First-principles data

magnesium scandium copper germanide Mg3Sc3CuGe2 [P31m], antimony dopant on a germanium site, 1/6 substitution by MACE-MPA-0 (machine-learned potential) -> substitutional energy 0.05 eV
Ti-Ir-Zn compound TiIrZn2 [F-43m], (110) facet, 8.6-Å-thick slab by HISS+SOC (remark: doubtful: the cells may differ in a second way, such as a distortion that only some of them made, so their differences needn't come from the stated change) -> DOS near EF (about ±0.2 eV) 0.372 states/eV per atom
SnGe5Si8 [R3m], neutral Si vacancy (site 8 of 8), 42-atom cell by r2SCAN (remark: doubtful: a label or description may not fit the structure that was computed) -> DOS near EF (about ±0.4 eV) 0.139 states/eV per atom
ordered Ga0.5Al0.5N [Cm], (010) facet, 4.7-Å-thick slab by SevenNet-l3i5 (machine-learned potential) -> γ_surf 1.97 J/m²
Li-Sc-Au-Al compound LiScAuAl [F-43m], (110) facet, 9.0-Å-thick slab by r2SCAN -> E_vac − EF 3.04 eV
Ta-Ru-Co-Zn compound TaRuCoZn [F-43m], (110) facet, 16.9-Å-thick slab by PBEsol -> E_vac − EF 4.71 eV
Ta-Cu compound TaCu [P4/nmm], (110) facet, 7.9-Å-thick slab by AM05 (remark: doubtful: it includes the strain energy of another functional's geometry) -> γ_surf 2.64 J/m²
TaV3Mo4 [Pmmm], Ti substituting for V (site 1 of 2), 1 in 12 by LDA (remark: doubtful: it includes the strain energy of another functional's geometry) -> substitutional energy 0.17 eV
zirconium titanium nitride Zr2Ti5N7 [R-3m], lead dopant on a titanium site (site 3 of 3), with 6.67% lead by r2SCAN+SOC -> DOS near EF (about ±0.4 eV) 0.410 states/eV per atom
barium copper chromium arsenide BaCuCrAs2 [I-4m2], (100) facet, 6.1-Å-thick slab by WC -> DOS near EF (about ±0.2 eV) 0.357 states/eV per atom, largest on-site spin moment 3.529 Bohr magnetons
lithium silver titanium sulfide Li2Ag2TiS4 [I-42m], vanadium dopant on a titanium site, 1/4 substitution by PBEsol -> theoretical electronic gap between occupied and empty levels 0.000 eV
niobium nitride NbN [I41md], (110) facet, 5.1-Å-thick slab by HSE06 -> electron affinity 2.46 eV
scandium indium nitride ScIn2N3 [P-3m1] by r2SCAN -> a-axis length 3.269 Å, unit-cell parameter c 7.909 Å
barium gallium germanide BaGa2Ge2 [Cmcm] by r2SCAN -> a-axis length 4.381 Å, b-axis length 10.82 Å, unit-cell parameter c 10.20 Å
copper hafnium sulfide Cu2HfS3 [P21/m], (010) facet, 5.5-Å-thick slab by r2SCAN+D3(BJ) -> ionization energy 5.22 eV
CdHg2Zn2Se5 [Imm2], (100) surface, 8.3 Å film by r2SCAN+rVV10 -> γ_surf 0.40 J/m²